Al [Fm-3m], Mn-H pair (Mn on Al's site and interstitial H), 108-site supercell / RPBE on rescaled r2SCAN geometries (remark: not checked against measurements; takes r2SCAN's k-mesh correction, which is too large for this functional; the functionals find different magnetic states; may not be converged with the k-mesh; only an order of magnitude, with no vibrational entropy) / log10 of the equilibrium pairing constant (the pairs' concentration over the product of the lone atoms', all per host atom, in dilute solution at 100 °C) 2.2 / log10 of the equilibrium pairing constant (the pairs' concentration over the product of the lone atoms', all per host atom, in dilute solution at 400 °C) 1.7
cubic Cu (copper) [Fm$\bar{3}$m, #225], interstitial-interstitial C–O complex, supercell size: 108 sites / RPBE on rescaled r2SCAN geometries (remark: not checked against measurements; may not be converged with the k-mesh; only an order of magnitude, with no vibrational entropy) / log10 of the equilibrium pairing constant (the pairs' concentration over the product of the lone atoms', all per host atom, in dilute solution at 100 °C) 2.4 / log10 of the equilibrium pairing constant (the pairs' concentration over the product of the lone atoms', all per host atom, in dilute solution at 400 °C) 1.8
cubic Ir (iridium) [Fm$\bar{3}$m, #225], interstitial-substitutional H-O pair, with O replacing Ir and displaced from the ideal lattice site,, supercell size: 108 sites / r2SCAN meta-GGA (remark: not checked against measurements; may include binding to the vacancy beside O; only an order of magnitude, with no vibrational entropy) / log10 of the equilibrium pairing constant (the pairs' concentration over the product of the lone atoms', all per host atom, in dilute solution at 100 °C) 13.8 / log10 of the equilibrium pairing constant (the pairs' concentration over the product of the lone atoms', all per host atom, in dilute solution at 400 °C) 7.9